We ran PBEsol on L21 TaRu<sub>2</sub>Al and found that its average DOS within approximately ±0.2 eV of the Fermi level is 0.035 states/eV per atom, its G<sub>VRH</sub> is 142.2 GPa, its E<sub>Hill</sub> is 361.2 GPa, its elastic stiffness c11 is 460.7 GPa, its elastic stiffness c12 is 162.2 GPa and its elastic stiffness c44 is 137.7 GPa.

We ran PBE on Al<sub>2</sub>Mo in Fm-3m and found that its average DOS within approximately ±0.2 eV of the Fermi level is 0.964 states/eV per atom, its average band velocity magnitude at E<sub>F</sub> is 3.883 10⁵ m/s and its DOS spin polarization near E<sub>F</sub> is -14.09 %.

When ZrGe in Fm-3m is calculated with LDA, the average DOS within approximately ±0.2 eV of the Fermi level is 0.246 states/eV per atom, the average band velocity magnitude at E<sub>F</sub> is 4.763 10⁵ m/s, the G<sub>VRH</sub> is 53.85 GPa, the E<sub>Hill</sub> is 141.6 GPa, the elastic stiffness c11 is 308.1 GPa and the elastic stiffness c12 is 36.59 GPa.

When Mn<sub>3</sub>CoNi<sub>4</sub> in Cmmm (-0.8% equibiaxial strain in (001)) is calculated with PBE (remark: doubtful), the average DOS within approximately ±0.2 eV of the Fermi level is 0.876 states/eV per atom and the DOS spin polarization near E<sub>F</sub> is -32.82 %.

We ran PBE on RuCo2NiSi4 in R-3m (-2.4% uniaxial strain along [11-20]) and found that its average DOS within approximately ±0.2 eV of the Fermi level is 0.390 states/eV per atom, its strain energy per atom is 3.402 meV per atom and its tension-positive uniaxial stress is -3.921 GPa.

When TiTaCu2 in Fm-3m is calculated with r2SCAN, the average DOS within approximately ±0.2 eV of the Fermi level is 1.112 states/eV per atom and the average band velocity magnitude at E<sub>F</sub> is 2.147 10⁵ m/s.

When TaAg in P4/nmm (shear strain of +1.5% between the [110] and [001] directions) is calculated with r2SCAN, the average DOS within approximately ±0.2 eV of the Fermi level is 0.774 states/eV per atom, the average band velocity magnitude at E<sub>F</sub> is 4.385 10⁵ m/s, the strain energy per atom is 0.956 meV per atom and the shearing stress (τ) is 1.173 GPa.

We ran PBE on ordered Si<sub>0.5</sub>Sn<sub>0.5</sub> in Pmma (-0.75% equibiaxial strain in (001)) (remark: doubtful) and found that its average DOS within approximately ±0.2 eV of the Fermi level is 0.075 states/eV per atom.

We ran PBE on ZrTi3Si3Ge in Pm and found that its average DOS within approximately ±0.2 eV of the Fermi level is 0.297 states/eV per atom.

When ThAu2 in P6/mmm (at 4.5 GPa) is calculated with r2SCAN, the average DOS within approximately ±0.2 eV of the Fermi level is 0.545 states/eV per atom and the average band velocity magnitude at E<sub>F</sub> is 5.345 10⁵ m/s.

When ordered W<sub>0.8</sub>Mo<sub>0.2</sub> in R-3m (-1% equibiaxial strain in (0001)) is calculated with PBEsol, the average DOS within approximately ±0.2 eV of the Fermi level is 0.459 states/eV per atom, the strain energy per atom is 5.495 meV per atom and the mean biaxial stress (tension positive) is -5.639 GPa.

When SbNbAs2Cl2 in #187 is calculated with LAK, the average DOS within approximately ±0.2 eV of the Fermi level is 0.484 states/eV per atom.